Simulation summary

According to GGA-PBEsol, TiZrAl₄O₁₀ in Amm2 (remark: doubtful: the cell and its end members may not have kept one structure) has a ΔE_mix vs. Cmcm Al₂TiO₅ and Cmcm Al₂ZrO₅ of 3.293 meV/atom.